Calculations on Sr3Mg2Ag2As4 (P-3m1) with PET-OMat-S+D3(BJ) (machine-learned potential) (remark: without LO-TO splitting) yield a highest zone-center phonon frequency of 279 cm⁻¹. Calculations on HfPtS3Te (P3m1, No. 156) (ε_[0001] = +4.5%, uniaxial) with rev-vdW-DF2 yield a volume of 23.5 Å³ per atom. With r2SCAN, we obtain for TaMoRh2 (P4/mmm) (at 5 GPa) a density of states within about 0.4 eV of the Fermi level of 0.663 states/eV per atom. Calculations on monoclinic Cu2GeS3 (Cc) with r2SCAN yield a volume of 18.3 Å³ per atom. Calculations on La3In4Ge2 (C2/m) with r2SCAN yield a formation energy of -0.70 eV per atom. Calculations on CsRb3Pd2H8 (P-4) (at 1 GPa) with HSE06 yield a calculated smallest direct gap of 4.296 eV. Calculations on YIrFeB2 (I-4m2, No. 119) with LDA yield a density of states within about 0.2 eV of the Fermi level of 0.480 states/eV per atom. Calculations on NbZr2TiN2 (Amm2, No. 38) (constrained to the HfZr2TiN2 lattice) with r2SCAN yield a density of states within about 0.2 eV of the Fermi level of 0.437 states/eV per atom. With PBEsol, we obtain for Zr3AlN (Cmcm) (+1% uniaxial strain along [010]) a volume of 17.2 Å³ per atom. Calculations on NaCa3Ta4N8 (R-3m, No. 166) with PBEsol yield a density of states within about 0.4 eV of the Fermi level of 0.287 states/eV per atom. Calculations on FeCu7 (Fm-3m) with PBEsol (remark: not the ground state) yield a lowest optical phonon at the zone centre (negative if imaginary) of 117.2 cm⁻¹. With vdW-DF, we obtain for Pd4InGa5 (Cm) a calculated band gap of 0.00 eV. With HSE06, we obtain for CrBi4Te7 (C2/m, No. 12) (under biaxial strain of +0.8% in the (010) plane) a largest spin moment on one atom of 3.773 μB. With TASK, we obtain for Ga2Se2S (Cm) (on the lattice of Sb2Se2S) (remark: doubtful: a control may not isolate what it is meant to, or may not be quite as described) a hole mass (harmonic mean over directions) of 1.431 m_e. With r²SCAN+rVV10, we obtain for ZrGeO4 (R-3m) (remark: doubtful: it includes the strain energy of another functional's geometry) a formation energy of -2.45 eV per atom. Calculations on YGaF6 (Fm-3m) with LDA yield a Poisson's ratio (Hill average) of 0.329, a longitudinal speed of sound in a polycrystal of 6.758 km/s, a transverse speed of sound in a polycrystal of 3.414 km/s and an elastic Debye temperature of 451.3 K.